Calculated properties

When orthorhombic RbF·H$_{2}$O [Pnma] is calculated with DFT-r2SCAN, the rms displacement along one axis at 0 K (Rb) is 0.056 Å, the rms displacement along one axis at 0 K (O) is 0.092 Å, the rms displacement along one axis at 0 K (H) is 0.133 Å and the rms displacement along one axis at 0 K (F) is 0.079 Å.
We ran DFT-r2SCAN on cubic Mg$_{6}$ZrO$_{8}$ [Fm$\bar{3}$m] and found that its rms displacement along one axis at 0 K (Mg) is 0.051 Å, its rms displacement along one axis at 0 K (Zr) is 0.032 Å and its rms displacement along one axis at 0 K (O) is 0.053 Å.
We ran DFT-r2SCAN on LiCdBO3 [P-1] and found that its rms displacement along one axis at 0 K (Li) is 0.079 Å, its rms displacement along one axis at 0 K (Cd) is 0.040 Å, its rms displacement along one axis at 0 K (B) is 0.053 Å and its rms displacement along one axis at 0 K (O) is 0.059 Å.
When orthorhombic Cs$_{2}$Te [Pnma] is calculated with r2SCAN+rVV10, the rms displacement along one axis at 0 K (Cs) is 0.056 Å and the rms displacement along one axis at 0 K (Te) is 0.052 Å.
When Ba2MgSe3 [Pnma] is calculated with r2SCAN+rVV10, the rms displacement along one axis at 0 K (Ba) is 0.040 Å, the rms displacement along one axis at 0 K (Mg) is 0.058 Å and the rms displacement along one axis at 0 K (Se) is 0.045 Å.
We ran DFT-r2SCAN on B2 AuZn and found that its rms displacement along one axis at 0 K (Au) is 0.042 Å and its rms displacement along one axis at 0 K (Zn) is 0.051 Å.
When monoclinic EuPSe$_{3}$ [P2$_{1}$/c] is calculated with r2SCAN+rVV10, the rms displacement along one axis at 0 K (Eu) is 0.041 Å, the rms displacement along one axis at 0 K (P) is 0.047 Å and the rms displacement along one axis at 0 K (Se) is 0.046 Å.
When orthorhombic Sc$_{3}$As$_{2}$S [Immm] is calculated with DFT-r2SCAN, the rms displacement along one axis at 0 K (Sc) is 0.046 Å, the rms displacement along one axis at 0 K (As) is 0.038 Å and the rms displacement along one axis at 0 K (S) is 0.049 Å.
We ran r2SCAN+rVV10 on orthorhombic Sr$_{3}$In$_{2}$P$_{4}$ [Pnnm] and found that its rms displacement along one axis at 0 K (Sr) is 0.044 Å, its rms displacement along one axis at 0 K (In) is 0.039 Å and its rms displacement along one axis at 0 K (P) is 0.052 Å.
We ran DFT-r2SCAN on rhombohedral AlTa$_{3}$(PO$_{4}$)$_{6}$ [R3] and found that its rms displacement along one axis at 0 K (Al) is 0.044 Å, its rms displacement along one axis at 0 K (Ta) is 0.027 Å, its rms displacement along one axis at 0 K (P) is 0.039 Å and its rms displacement along one axis at 0 K (O) is 0.061 Å.
We ran DFT-r2SCAN on rhombohedral Rb$_{2}$Zr(IO$_{3}$)$_{6}$ [R$\bar{3}$] and found that its rms displacement along one axis at 0 K (Rb) is 0.053 Å, its rms displacement along one axis at 0 K (Zr) is 0.037 Å, its rms displacement along one axis at 0 K (I) is 0.037 Å and its rms displacement along one axis at 0 K (O) is 0.068 Å.
We ran DFT-r2SCAN on orthorhombic CaIrO$_{3}$ [Pnma] and found that its rms displacement along one axis at 0 K (Ca) is 0.047 Å, its rms displacement along one axis at 0 K (Ir) is 0.025 Å and its rms displacement along one axis at 0 K (O) is 0.055 Å.
We ran DFT-r2SCAN on YMgScS4 [Imma] and found that its rms displacement along one axis at 0 K (Y) is 0.041 Å, its rms displacement along one axis at 0 K (Mg) is 0.059 Å, its rms displacement along one axis at 0 K (Sc) is 0.048 Å and its rms displacement along one axis at 0 K (S) is 0.052 Å.
When tetragonal LiCoAs [P4/nmm] is calculated with DFT-r2SCAN, the rms displacement along one axis at 0 K (Li) is 0.092 Å, the rms displacement along one axis at 0 K (Co) is 0.042 Å and the rms displacement along one axis at 0 K (As) is 0.040 Å.
We ran DFT-r2SCAN on rhombohedral perovskite LaAlO$_{3}$ and found that its rms displacement along one axis at 0 K (La) is 0.032 Å, its rms displacement along one axis at 0 K (Al) is 0.041 Å and its rms displacement along one axis at 0 K (O) is 0.055 Å.
When rhombohedral CsHf$_{2}$(PO$_{4}$)$_{3}$ [R$\bar{3}$c] is calculated with DFT-r2SCAN, the rms displacement along one axis at 0 K (Cs) is 0.048 Å, the rms displacement along one axis at 0 K (Hf) is 0.028 Å, the rms displacement along one axis at 0 K (P) is 0.038 Å and the rms displacement along one axis at 0 K (O) is 0.060 Å.
When triclinic Sn$_{5}$O$_{2}$(PO$_{4}$)$_{2}$ [P$\bar{1}$] is calculated with DFT-r2SCAN, the rms displacement along one axis at 0 K (Sn) is 0.043 Å, the rms displacement along one axis at 0 K (P) is 0.045 Å and the rms displacement along one axis at 0 K (O) is 0.065 Å.
When monoclinic GeIrS [P2$_{1}$/c] is calculated with DFT-r2SCAN, the rms displacement along one axis at 0 K (Ge) is 0.035 Å, the rms displacement along one axis at 0 K (Ir) is 0.026 Å and the rms displacement along one axis at 0 K (S) is 0.043 Å.
When rhombohedral Ca$_{3}$IrO$_{6}$ [R$\bar{3}$] is calculated with DFT-r2SCAN, the rms displacement along one axis at 0 K (Ca) is 0.046 Å, the rms displacement along one axis at 0 K (Ir) is 0.027 Å and the rms displacement along one axis at 0 K (O) is 0.056 Å.
We ran r2SCAN+rVV10 on tetragonal ordered FeSe$_{0.5}$S$_{0.5}$ [P4mm] and found that its rms displacement along one axis at 0 K (Fe) is 0.047 Å, its rms displacement along one axis at 0 K (Se) is 0.044 Å and its rms displacement along one axis at 0 K (S) is 0.052 Å.
When hexagonal La$_{3}$MnFeS$_{7}$ [P6$_{3}$] is calculated with DFT-r2SCAN, the rms displacement along one axis at 0 K (La) is 0.038 Å, the rms displacement along one axis at 0 K (Mn) is 0.050 Å, the rms displacement along one axis at 0 K (Fe) is 0.045 Å and the rms displacement along one axis at 0 K (S) is 0.053 Å.
When YAuSnS3 [Pnma] is calculated with DFT-r2SCAN, the rms displacement along one axis at 0 K (Y) is 0.042 Å, the rms displacement along one axis at 0 K (Au) is 0.041 Å, the rms displacement along one axis at 0 K (Sn) is 0.044 Å and the rms displacement along one axis at 0 K (S) is 0.053 Å.
When rhombohedral BaZr$_{4}$(PO$_{4}$)$_{6}$ [R$\bar{3}$] is calculated with DFT-r2SCAN, the rms displacement along one axis at 0 K (Ba) is 0.051 Å, the rms displacement along one axis at 0 K (Zr) is 0.034 Å, the rms displacement along one axis at 0 K (P) is 0.040 Å and the rms displacement along one axis at 0 K (O) is 0.063 Å.
When monoclinic Al$_{7}$BN$_{8}$ [Cm] is calculated with DFT-r2SCAN, the rms displacement along one axis at 0 K (Al) is 0.041 Å, the rms displacement along one axis at 0 K (B) is 0.055 Å and the rms displacement along one axis at 0 K (N) is 0.047 Å.